Simulation summary

rev-vdW-DF2 run on ThNCl (space group P4/nmm) finished: magnetization M = 0.00 μB/atom
PBEsol, fully quasi-harmonic run on AgZn₂ (space group Fd3̄m) finished: average linear CTE at room temperature from full quasi-harmonic PBEsol calculations = 31.1 10⁻⁶/K
r2SCAN+rVV10 run on CaIr₂Ge₂ (space group I4/mmm) finished: density = 10.68 g/cm³, energy above the convex hull of competing phases = -104 meV per atom, cohesive energy (E_coh) = 5.83 eV per atom, density of states at the Fermi energy = 0.25 per eV per atom
PBEsol run on Ti₆AuSb (space group Pm3̄) finished: logarithmically averaged phonon energy ħω_log = 21.4 meV, intrinsic London penetration depth = 76 nm, intrinsic coherence length ξ0 = 1115 nm, electron–phonon coupling constant times mean square phonon energy = 215 meV²
r2SCAN, from the optical spectrum run on SbP (space group Fm-3m) finished: plasma frequency ωp of the free electrons = 5.85 eV
anisotropic Eliashberg theory in PBEsol run on YScTeSe (space group R3m) finished: anisotropic Eliashberg Tc = 0.2 K
r2SCAN+rVV10 run on KNi₂Se₂ (space group I4/mmm) finished: width of the transparency window above the lowest plasmon = 0.67 eV, photon-energy span of the hyperbolic band = 0.23 eV, C*ab = 12, L* value = 62, a* (CIE 1976 L*a*b*) = -5, CIELAB b* = -11
r2SCAN run on dolomite-type SrSn(BO3)2 (space group R-3) (remark: without LO-TO splitting) finished: highest optical phonon frequency at Γ = 1241 cm^-1
r2SCAN+rVV10 run on LiMg2In2 (space group R-3m) finished: atomic volume = 21.7 Å³/atom
r2SCAN+rVV10, from the Fermi surface run on Y₃Pd₂Si₃ (space group Cmcm) finished: mean plasma frequency = 2.58 eV
r2SCAN run on LuAl2B6 (space group P6/mmm) finished: magnetization M = 0.00 μB/atom
PBEsol, quasi-harmonic to first order run on NdGaSb₂ (space group I4̄2d) finished: average αL (PBEsol, 300–1000 K) = 12.2 10⁻⁶/K, αL (directional mean, 300 K, PBEsol) = 11.9 10⁻⁶/K, thermodynamic Gruneisen parameter γth from PBEsol at room temperature = 1.50, isochoric thermal pressure coefficient at room temperature calculated with the PBEsol functional = 2.34 MPa/K